Simulation summary

Ga8Rh3Dy3 [No. 71] by DFT (r2SCAN) => plasma frequency 3.11 eV, rms Fermi velocity 3.51 ×10⁵ m/s, resistivity times mean free path 20.2 ×10⁻¹⁶ Ω m², lowest plasma frequency 2.29 eV, highest plasma frequency 3.58 eV, resistivity times mean free path along best axis 16.1 ×10⁻¹⁶ Ω m²
InCuNiHf [No. 216] by DFT (r2SCAN) => formation energy -0.34 eV per atom
Ti5Si3C [No. 193] by DFT (r2SCAN) => formation energy -0.87 eV per atom
Cu2Ni2Co [No. 164] by DFT (r2SCAN) => elastic constant (C11) 341 GPa, elastic constant (C12) 155 GPa, elastic constant (C13) 106 GPa, elastic constant (C33) 349 GPa, elastic constant (C44) 58.0 GPa, elastic constant (C14) -19.8 GPa
CoC4O4·6H2O [P21/c] by hybrid DFT (HSE06) => calculated band gap 3.86 eV
C8H5MnO3 [No. 14] by r2SCAN+rVV10 => volume 10.9 Å³ per atom
UBa2K2S6 [No. 12] by r2SCAN+rVV10 => field gradient Vzz (K) -1.07 ×10²¹ V/m², field gradient's asymmetry (K) 0.64, quadrupole coupling size (K) 1.55 MHz, highest NQR line (K) 0.828 MHz, field gradient Vzz (Ba) 7.99 ×10²¹ V/m², field gradient's asymmetry (Ba) 0.42
Mo4EuRb5O16 [No. 10] by DFT (r2SCAN) => effective density of valence states at 300 K 3.3e+20 per cm³, distance to the next valence band of its spin 0.03 eV, distance to the valence top of the other spin 0.11 eV
SnLi2 [No. 63] by DFT (r2SCAN) => calculated band gap with spin-orbit coupling 0.00 eV
Zn3La4Si [No. 123] by DFT (r2SCAN) => electrons per atom (filled shells, Si 3p) 2.8, band centre from the Fermi level (filled shells, Si 3p) -1.71 eV
NbO2I [No. 62] by r2SCAN+rVV10 => electrons per atom (filled shells, Nb 4d) 2.7, band centre from the valence band top (filled shells, Nb 4d) -4.97 eV, electrons per atom (filled shells, O 2p) 4.8, band centre from the valence band top (filled shells, O 2p) -4.43 eV, electrons per atom (filled shells, I 5p) 5.2, band centre from the valence band top (filled shells, I 5p) -1.93 eV
CrSBr [No. 59] by r2SCAN+rVV10 => mean Bader charge (Cr) 1.43 e, mean Bader charge (S) -0.91 e, mean Bader charge (Br) -0.52 e
LiCm2HO3 [No. 71] by r2SCAN shifted to the HSE06 gap => refractive index at long wavelengths 2.26, electronic permittivity 5.10, refractive index at 589 nm 2.32, birefringence at long wavelengths 0.103, birefringence at 589 nm 0.115, Abbe number 27
Na5AgGe2S7 [C2/c] by DFT (r2SCAN) => band centre from the valence band top (filled shells, S 3p) -2.21 eV
Rh2Th [No. 194] by DFT (r2SCAN) => colour CIELAB (L*) 79, colour CIELAB (a*) 3, colour CIELAB (b*) -1, colour CIELAB (C*) 3
Be4TcTi [No. 216] by DFT (r2SCAN) => electrons per atom (filled shells, Ti 3d) 2.7, band centre from the Fermi level (filled shells, Ti 3d) -1.37 eV, electrons per atom (filled shells, Tc 4d) 6.0, band centre from the Fermi level (filled shells, Tc 4d) -1.74 eV
Ta3Al [Cmcm] by DFT (r2SCAN) => states at Fermi level with spin-orbit coupling 0.44 per eV per atom, cohesive energy with spin-orbit coupling 6.73 eV/atom
Ni3OF5 [No. 1] by r2SCAN+U => electron density of states mass 20 m_e, effective density of conduction states at 300 K 2.2e+21 per cm³, distance to the next conduction band of its spin 0.08 eV, hole mass 7.0 m_e, hole density of states mass 7.6 m_e, effective density of valence states at 300 K 5.3e+20 per cm³
MoBi2O6 [No. 61] by r2SCAN shifted to the HSE06 gap => refractive index at 589 nm (along a) 3.29, refractive index at 589 nm (along b) 2.94, refractive index at 589 nm (along c) 3.12
Fe4NbMg [No. 216] by DFT (r2SCAN) => mean Bader basin volume (Mg) 5.3 Å³, mean Bader basin volume (Nb) 16.7 Å³, mean Bader basin volume (Fe) 14.7 Å³
LiRb2AsS4 [No. 70] by r2SCAN+rVV10 => hole mass (along a) 1.3 m_e, hole mass (along b) 1.8 m_e, hole mass (along c) 3.2 m_e
PtPd2Mg5 [No. 55] by DFT (r2SCAN) => interband ε2 (0.5 eV) 148, interband ε2 (0.75 eV) 79, interband ε2 (1 eV) 41, interband ε2 (1.25 eV) 22, interband ε2 (1.5 eV) 14, interband ε2 (2 eV) 9.9
CdHf2 [No. 139] by DFT (r2SCAN) => interband ε2 (0.5 eV) 42, interband ε2 (0.75 eV) 42, interband ε2 (1 eV) 35, interband ε2 (1.25 eV) 26, interband ε2 (1.5 eV) 28, interband ε2 (2 eV) 25
monoclinic YO2H by DFT (r2SCAN) => shear modulus 60.4 GPa, Young's modulus 154 GPa, Poisson ratio 0.28, density 4.58 g/cm³, hydrostatic bulk modulus 116 GPa, universal anisotropy index 0.39
Sn9CaSr2 [No. 123] by DFT (r2SCAN) => mean interband ε2 from 800 to 2500 nm 88
WHo3B7 [No. 63] by DFT (r2SCAN) => resistivity times mean free path along worst axis 87.1 ×10⁻¹⁶ Ω m²
Tl2InCl5 [C2/c] by r2SCAN+rVV10 => calculated least direct gap 3.62 eV, calculated band gap with spin-orbit coupling 3.50 eV
NbTi2MnO8 [No. 65] by r2SCAN+U => mean spins with what they induce (Mn) 4 μB
V3Ni2Ca3O12 [No. 122] by r2SCAN+U => electrons per atom (filled shells, Ni 3d) 8.2, band centre from the valence band top (filled shells, Ni 3d) -4.41 eV, electrons per atom (filled shells, V 3d) 3.0, band centre from the valence band top (filled shells, V 3d) -5.47 eV, electrons per atom (filled shells, O 2p) 5.0, band centre from the valence band top (filled shells, O 2p) -4.80 eV
C20H18CdN8O10 [No. 2] by r2SCAN+rVV10 => electron density of states mass 4.3 m_e, effective density of conduction states at 300 K 2.2e+20 per cm³, distance to the next conduction band 0.19 eV, hole mass 10 m_e, hole density of states mass 6.8 m_e, effective density of valence states at 300 K 4.5e+20 per cm³
GaV [No. 11] by DFT (r2SCAN) => volume 14.4 Å³ per atom
V4GeAsN2 [No. 187] by DFT (r2SCAN) => unscreened plasma energy of free electrons 3.35 eV, least unscreened plasma energy over polarisations 2.97 eV, lowest plasmon 17.97 eV, plasmonic quality −ε1/ε2 at 633 nm 0.14, sunlight absorbed by an opaque piece 41 %, daylight through a 10 nm film 23 %